Computed values

formula	symmetry	functional	remark	threshold energy for direct absorption of 1 per micrometer [eV]	computed optical absorption onset relative to E$_{g}$ [eV]	threshold energy for direct absorption of 10 per micrometer [eV]	optical absorption coefficient for vertical transitions at a wavelength of 589 nm [per μm]	η$_{max}$ of an ideal 0.5 μm thick solar cell (direct transitions only) [%]
RbNbO(AsO$_{4}$)Cl	P4/nmm	r2SCAN shifted to the HSE06 gap	-	5.00	0.19	5.48	0.00	0.0
Tl2UI4F2	C2/m	r2SCAN+U shifted to the HSE06 gap	-	3.89	0.73	4.53	0.00	0.4
Bi$_{2}$CdHfO$_{6}$	R3	r2SCAN shifted to the HSE06 gap	-	4.32	0.18	4.34	0.00	0.0
ordered Mg$_{0.125}$Zn$_{0.875}$O	P3m1	r2SCAN shifted to the HSE06 gap	-	2.84	0.01	3.54	0.00	6.5
NaMn3(HPO4)2(PO4)	C2/c	r2SCAN+U shifted to the HSE06 gap	-	6.10	1.18	7.67	0.00	0.0
C18H15AlCl3P	P-1	r2SCAN+rVV10 shifted to the HSE06 gap	-	4.94	0.05	4.95	0.00	0.0
Sr$_{2}$Hf$_{3}$O$_{8}$	C2/m	r2SCAN shifted to the HSE06 gap	-	6.22	0.27	6.38	0.00	0.0
C$_{11}$H$_{17}$N$_{3}$O$_{3}$	Pc	r2SCAN+rVV10 shifted to the HSE06 gap	-	4.42	0.20	4.42	0.00	0.0
CaLaCoNbO$_{6}$	Pc	r2SCAN+U shifted to the HSE06 gap	-	4.07	0.19	4.40	0.00	0.0
Ba$_{2}$MgS$_{2}$Br$_{2}$	I4/mmm	r2SCAN+rVV10 shifted to the HSE06 gap	-	4.52	1.11	4.99	0.00	0.0
SrEuI4	P2/m	r2SCAN+rVV10 shifted to the HSE06 gap	-	3.27	0.07	6.69	0.00	2.4
C$_{26}$H$_{22}$MnN$_{12}$	P$\bar{1}$	r2SCAN+rVV10 shifted to the HSE06 gap	-	3.31	0.14	5.12	0.00	1.4
Sr$_{2}$HoNbO$_{6}$	P2$_{1}$/c	r2SCAN shifted to the HSE06 gap	4f levels left out	5.06	0.18	5.22	0.00	0.0
FrU(PO$_{4}$)$_{2}$	P$\bar{3}$m1	r2SCAN+U shifted to the HSE06 gap	-	4.32	0.31	4.50	0.00	0.0
NaB$_{6}$C$_{6}$N$_{12}$H$_{30}$I	R$\bar{3}$	r2SCAN+rVV10 shifted to the HSE06 gap	-	5.62	0.27	5.96	0.00	0.0
Na$_{2}$Ni(CO$_{3}$)$_{2}$	R$\bar{3}$	r2SCAN+U shifted to the HSE06 gap	-	5.43	0.29	5.92	0.00	0.0
ordered K$_{0.5}$Na$_{0.5}$PbCl$_{3}$	R3	r2SCAN shifted to the HSE06 gap with spin–orbit coupling	-	3.21	0.03	3.83	0.00	2.6
C$_{12}$H$_{16}$O$_{3}$S	P2$_{1}$	r2SCAN+rVV10 shifted to the HSE06 gap	-	4.91	0.00	4.92	0.00	0.0
Ag$_{6}$Mo$_{2}$O$_{7}$ClF$_{3}$	P3m1	r2SCAN shifted to the HSE06 gap	-	3.69	0.55	3.89	0.00	0.6
NaPb2ScCl8	P2/m	r2SCAN shifted to the HSE06 gap with spin–orbit coupling	-	4.13	0.13	4.36	0.00	0.0
silver fluosilicate	C2/m	r2SCAN shifted to the HSE06 gap	-	5.20	0.63	6.99	0.00	0.0
C12H9Cl4NO2	P-1	r2SCAN+rVV10 shifted to the HSE06 gap	-	3.62	0.10	3.81	0.00	0.7
CsSr2IO6	R3	r2SCAN shifted to the HSE06 gap	-	4.88	0.59	5.62	0.00	0.0
Sr2Zr3O8	C2/m	r2SCAN shifted to the HSE06 gap	-	5.84	0.34	6.08	0.00	0.0